{"compound": "hexagonal Al2 Ca1 Pd3", "space_group": "P6/mmm", "method": "HSEsol", "remark": "doubtful", "mean density of states in a window of roughly ±0.4 eV centred on EF [states/eV per atom]": 0.212}
{"compound": "PtNi3Si4", "space_group": "P21/m", "system": "(010) surface, 8.5 Å film", "method": "PBEsol", "workfunction [eV]": 4.77}
{"compound": "tetragonal Ga2 Pt9 Ta1", "space_group": "P4/mmm", "system": "N_{i}⁰, 24-atom cell", "method": "r2SCAN", "mean density of states in a window of roughly ±0.4 eV centred on EF [states/eV per atom]": 0.427}
{"compound": "monoclinic Se4 Te1 V1", "space_group": "C2/m", "method": "r²SCAN+D3(BJ)", "mean density of states in a window of roughly ±0.4 eV centred on EF [states/eV per atom]": 0.304, "electron spin polarization in an energy window around EF [%]": 49.32, "largest atomic spin magnetic moment [Bohr magnetons]": 1.596}
{"compound": "orthorhombic As1 Ga1 In3 P3", "space_group": "Amm2", "system": "V_{P}⁰ (next to 1 Ga and 3 In), 32-atom cell", "method": "HSE06", "remark": "doubtful: a missing or small moment may come from starting with too little spin, or none", "computed largest eigenvalue gap in the neighborhood of the Fermi level [eV]": 0.808, "net spin magnetization integrated over the cell [Bohr magnetons]": 0.000, "largest atomic spin magnetic moment [Bohr magnetons]": 0.000}
{"compound": "orthorhombic Ag1 Au1 K2 O4", "space_group": "Amm2", "method": "LDA", "electron effective mass [m0]": 1.05}
{"compound": "triclinic As6 Ga5 In3 P2", "space_group": "P1", "system": "Cu_{i}⁰, 32-atom cell, from the pure elements", "method": "PET-MAD-S 1.6 (machine-learned potential)", "formation energy E_f [eV]": 1.23}
{"compound": "orthorhombic Cl1 Cr1 S1", "space_group": "Pmmn", "system": "S_{Cl}⁰, 24-atom cell", "method": "MS-B86bl", "net spin magnetization integrated over the cell [Bohr magnetons]": 23, "largest atomic spin magnetic moment [Bohr magnetons]": 2.991}
{"compound": "periclase (MgO)", "system": "Ni_{Mg}, 1 in 27", "method": "r2SCAN", "unit-cell parameter a [Å]": 4.203, "average nearest-neighbor distance at the 6-coordinate dopant site [Å]": 2.111, "relative variation of the volume per atom [%]": -0.135}
{"compound": "beta-CaB2H8", "space_group": "P42/m", "system": "Li_{i}⁰, 44-atom cell, from the pure elements", "method": "r2SCAN", "formation energy E_f [eV]": 1.04}
{"compound": "triclinic S7 Sn2 Te1 W2", "space_group": "P1", "method": "HSEsol", "remark": "doubtful: it includes the strain energy of another functional's geometry", "excess enthalpy over a mechanical mixture of Cm WSnTe4 and Cm WSnS4 [meV/atom]": -7.123}
{"compound": "V-phase Sc2AlSi2", "system": "Ge_{Al}, 1 in 6", "method": "LDA+SOC", "mean density of states in a window of roughly ±0.4 eV centred on EF [states/eV per atom]": 0.422}
{"compound": "tetragonal Ca1 Cu4 Si3", "space_group": "P4/mmm", "system": "V_{Cu}⁰, 32-atom cell, from the pure elements", "method": "optB88-vdW", "remark": "doubtful: it includes the strain energy of another functional's geometry", "formation energy E_f [eV]": 1.08}
{"compound": "rhombohedral Al4 As5 Ga3 P2", "space_group": "R3m", "system": "Se_{As} (site 1 of 5), 1 in 15", "method": "rSCAN", "computed largest eigenvalue gap in the neighborhood of the Fermi level [eV]": 1.252, "computed energy gap between occupied and unoccupied states [eV]": 0.000}
{"compound": "HgZn4S2Te3", "space_group": "Cm", "system": "(010) surface, 4.1 Å film", "method": "LDA", "ionization potential [eV]": 5.76}
{"compound": "monoclinic Ag1 Na1 Se4 Y2", "space_group": "P2/m", "system": "V_{Y}⁰ (site 1 of 2), 32-atom cell", "method": "r2SCAN", "net spin magnetization integrated over the cell [Bohr magnetons]": 0.957, "largest atomic spin magnetic moment [Bohr magnetons]": 0.154}
{"compound": "La3IrNi2Sn3", "space_group": "P-62m", "system": "(10-10) surface, 12.8 Å film", "method": "PBEsol", "mean density of states in a window of roughly ±0.2 eV centred on EF [states/eV per atom]": 0.565}
{"compound": "orthorhombic In1 Mg1 Ni1", "space_group": "Pnma", "system": "(010) face, 6.4 Å film", "method": "HSE03", "remark": "doubtful: it includes the strain energy of another functional's geometry", "surface energy γ [J/m^2]": 1.00}
{"compound": "As2 Ga3 P1", "system": "thin (010)-oriented layer, about 10 Å thick ({10-10} on the underlying hexagonal axes), with Sb for the outermost As", "method": "PBEsol+D3(BJ)", "ionization potential [eV]": 3.87}
{"compound": "Mn2Fe5Co", "space_group": "I4mm", "method": "PBEsol", "lowest zone-center optical phonon frequency (negative if imaginary) [cm-1]": 204.4}
{"compound": "tetragonal In1 Nb2 Ru3", "space_group": "P4/mmm", "system": "(110) face, 6.7 Å film", "method": "HISS", "mean density of states in a window of roughly ±0.2 eV centred on EF [states/eV per atom]": 0.519}
{"compound": "cubic Al1 Rh1 Ru1 Ti1", "space_group": "F-43m", "system": "(110) face, 6.4 Å film", "method": "r²SCAN+rVV10", "remark": "doubtful: it includes the strain energy of another functional's geometry", "surface energy γ [J/m^2]": 2.90}
{"compound": "S5 Te1 Zr3", "system": "free-standing 2D crystal", "method": "PBEsol", "E_vac − E_CBM [eV]": 5.18}
{"compound": "tetragonal Ag3 Ir1 Y4", "space_group": "P4/mmm", "system": "(110) face, 7.4 Å film", "method": "r²SCAN+rVV10", "computed band-gap energy [eV]": 0.00}